Calculated properties

Calculations on Cl on O's site next to La on Al's site in alpha-Al2O3 (R-3c) (charge 0, spin 1/2, about C1 symmetry, nucleus: Cl with 3 Al at 2.13 to 2.25 Å and 1 La at 2.61 Å, part of the defect, 2.61 Å from the atom with the most spin) with DD-PBE0 on HSE06 geometries (remark: this charge is never the stable one; the isotropic part lacks core polarization) yield an isotropic ³⁵Cl hyperfine coupling a of -4.41 MHz and an axial ³⁵Cl hyperfine coupling b (A∥ = a + 2b) of -0.68 MHz.
With HSE06 hybrid DFT, we obtain for Cl on O's site next to F on O's site in monoclinic ZrO2 (P21/c) (charge -1, spin 1/2, on the O site with 3 Zr at a mean 2.09 Å and the O site with 3 Zr at a mean 2.09 Å, about C1 symmetry, nucleus: Cl with 4 Zr at 2.41 to 3.04 Å, 1 F at 2.64 Å and 3 O at 2.64 to 2.76 Å, part of the defect, 2.49 Å from the atom with the most spin) (remark: this charge is never the stable one; the isotropic part lacks core polarization; in a test radical the isotropic part was over 25% off the all-electron value) an isotropic ³⁵Cl hyperfine coupling a of -0.77 MHz and an axial ³⁵Cl hyperfine coupling b (A∥ = a + 2b) of 0.53 MHz.